Computed values

Q: What does r2SCAN+rVV10 give for a loss peak (mostly the antisymmetric C-H stretch of CH3 bonded to Si) in the infrared difference spectrum (after less before, reacting groups only, field normal to the surface, 20 cm-1 line width) of the step O-SiMe3* + InMe3 → O-InMe2* + SiMe4 (earlier: SiMe3(NMe2) binds at O-H and loses NMe2 as HNMe2) on α-cristobalite SiO2(101) with a single-silanol density of 4.9 nm⁻² (1.6 nm² surface cell) (remark: not checked against measurements; the product may have lower forms)?
A: The I_IR lost per cell (one line of equal height) is 16 km/mol.